Crystal  Space group  Case  Theory  Remark  Result
rhombohedral Co1 F6 Pt1  R-3, No. 148  (10-10)-plane biaxial strain: -0.8%  PBEsol  -  magnetic moment per atom 0.38 Bohr magnetons per atom
cubic Cr1 Mn1 Nb2  Fm-3m, No. 225  -  PBEsol  -  density of states within about 0.2 eV of the Fermi energy 0.799 states/eV per atom; Hill shear modulus 86.00 GPa; polycrystalline Young's modulus (Hill) 229.6 GPa; stiffness matrix element C11 421.5 GPa; stiffness matrix element C12 136.5 GPa; stiffness matrix element C44 60.56 GPa
monoclinic Fe2 O7 P2  C2/m, No. 12  -  PET-OMat-S (machine-learned potential)  doubtful: it relaxed to a cell whose proportions differ from the given one's by over 8%  min. optical phonon freq. at Γ (imag. as negative) 95.29 cm-1
trigonal ordered TiSSe0.5Te0.5  P3m1, No. 156  -  r2SCAN+rVV10  -  mass density 4.647 g cm⁻³; average nearest-neighbor distance 2.520 Å; a-axis lattice constant 3.518 Å; lattice parameter c 12.21 Å; mean distance d_avg of the 6 nearest atoms from the Ti site 2.542 Å
monoclinic Au4 Ba2 In1 Mg1 Zn4  C2/m, No. 12  -  r2SCAN  -  a-axis lattice constant 17.21 Å; lattice constant b 4.522 Å; lattice parameter c 7.858 Å; mass density 8.881 g cm⁻³; average nearest-neighbor distance 2.812 Å; lattice parameter β (conventional cell) 116.5 °
rhombohedral Al1 Cu1 Mo3 Nb3  R3, No. 146  -  LDA  -  calculated E_gap 0.00 eV
trigonal Cs1 K2 Nb2 O8 Y1  P-3m1, No. 164  -  r2SCAN  -  mass density 3.948 g cm⁻³; average nearest-neighbor distance 2.070 Å; a-axis lattice constant 6.170 Å; lattice parameter c 7.831 Å; ⟨dNN⟩ for K 2.580 Å; ⟨dNN⟩ for Cs 3.167 Å
TaWAl  Fmm2  -  LDA  -  density of states within about 0.2 eV of the Fermi energy 0.456 states/eV per atom